Simulation summary

[r2SCAN's bands with HSE06's correction to the gap (without spin-orbit coupling)] CsInBiSb (space group Pc), temperature: 300, doping: 20: calculated band gap of the band structure used (negative for band overlap) = 0.99 eV
[r2SCAN's bands with HSE06's correction to the gap (without spin-orbit coupling)] CsRb4AuSn4 (space group I-4), temperature: 300, doping: 20: calculated band gap of the band structure used (negative for band overlap) = 1.23 eV